LaNiCuSi2 [I-4m2, #119] was studied in PBEsol, where its calculated band-gap energy equals 0.00 eV.